Simulation summary

SrAl2Si2 in P-3m1, no. 164, P = 1.5 GPa by PBE → density of states within about 0.2 eV of the Fermi level 0.133 states/eV per atom
ReSSe in P-3m1 by PBE+D3(BJ) → elastic constant C33 69.43 GPa, elastic constant C44 16.75 GPa, Poisson's ratio (Hill average) 0.264
Ni5Pd3 in I4/mmm, -0.5% biaxial strain in the (001) plane by PBE → strain normal to the (001) plane 0.680 %
MoRuN2 in Cmc21, no. 36, (001)-plane biaxial strain: +2% by PBE → density of states within about 0.4 eV of the Fermi level 0.662 states/eV per atom, energy relative to the unstrained cell 6.320 meV/atom, mean in-plane stress, positive in tension 3.977 GPa